According to RPBE, Mn diffusion along the coincidence interface of Cu(111) with β-Si3N4(0001) (coincidence-site match of 9:1 surface cells, θ = 0°, Si3N4 strain -0.3%, -0.3%) (remark: the same calculation in r2SCAN missed its lab check; an idealized interface) has an energy of substitutional Mn relative to the lowest-energy Mn configuration there of 0.00 eV, an E(Mn_Cu + V_Cu pair) − E(most stable Mn state there) of 0.47 eV and an energy of the Mn interstitial/interstitialcy relative to the lowest-energy Mn configuration there of 0.22 eV.